Computed values

Calculations on PbSr2Te3 [Immm, no. 71] with r²SCAN+rVV10 yield an electron m* (∥ b) of 0.066 mₑ, an effective electron mass in the a direction of 1.5 mₑ and a me* along c of 8.1 mₑ.
Calculations on KCrHfS4 [P2/m] with r²SCAN yield an electron m* (∥ b) of 0.29 mₑ, an electron effective mass at 19° from the a axis of 4.1 mₑ and an electron mass 19° off the ab-plane normal of 20 mₑ.
With r²SCAN, we obtain for Dy3WO6(BO3) [P63] an in-plane (ab) electron effective mass of 3.9 mₑ and a me* along c of 1.6 mₑ.
With r²SCAN+U, we obtain for Zn2CoF6 [R3] an in-plane (ab) electron effective mass of 0.50 mₑ and a me* along c of 0.52 mₑ.
Calculations on F2MgO6Se2 [P-3, no. 147] with r²SCAN+rVV10 yield an in-plane (ab) electron effective mass of 0.66 mₑ and a me* along c of 0.83 mₑ.
With r²SCAN, we obtain for Al4MnSe8Zn [C2, no. 5] an effective electron mass at 4° to the [101] direction of 0.30 mₑ, an effective electron mass at 4° to the [10−1] direction of 0.31 mₑ and an electron m* (∥ b) of 0.41 mₑ.
With r²SCAN+rVV10, we obtain for AlPSe [P21/m, no. 11] an electron m* (∥ b) of 0.12 mₑ, a conduction-band effective mass normal to the (001) plane of 1.2 mₑ and an effective electron mass in the a direction of 5.2 mₑ.
Calculations on PuRb4Te8Y3 [R-3m, no. 166] with r²SCAN+rVV10 yield an in-plane (ab) electron effective mass of 14 mₑ.
Calculations on barium sulphide (BaS) [P63/mmc, no. 194] with r²SCAN+rVV10 yield an in-plane (ab) electron effective mass of 0.73 mₑ and a me* along c of 0.43 mₑ.
With r²SCAN, we obtain for BeLaN3Th [P21/m, no. 11] an electron m* (∥ b) of 0.44 mₑ, an electron effective mass at 9° from the c axis of 0.55 mₑ and a me* at 9° from the (100) plane normal of 1.3 mₑ.
With r²SCAN+rVV10, we obtain for K4Ho3BiTe8 [R-3m] an in-plane (ab) electron effective mass of 0.58 mₑ and a me* along c of 0.86 mₑ.
With r²SCAN, we obtain for IrNa4O6Sb [C2, no. 5] an electron mass 4° off the ab-plane normal of 0.46 mₑ and an effective electron mass m*e (⊥ to that direction) of 0.53 mₑ.
With r²SCAN+rVV10, we obtain for AcH2I [P-3m1, no. 164] an in-plane (ab) electron effective mass of 0.88 mₑ and a me* along c of 0.84 mₑ.
With r²SCAN+rVV10, we obtain for C10H20N2O3 [P1] an effective electron mass in the a direction of 2.5 mₑ and a me* (⊥ ac) of 31 mₑ.
Calculations on BiO3Y3 [C2/m, no. 12] with r²SCAN yield an electron mass 24° off the ab-plane normal of 1.3 mₑ, an electron m* (∥ b) of 1.9 mₑ and an electron effective mass at 24° from the a axis of 4.6 mₑ.
With r²SCAN, we obtain for B4Bi2O10Sr [P-1, no. 2] an effective electron mass at 21° to the [1−10] direction of 2.7 mₑ, an effective electron mass at 22° to the [110] direction of 3.8 mₑ and an electron mass 19° off the ab-plane normal of 5.7 mₑ.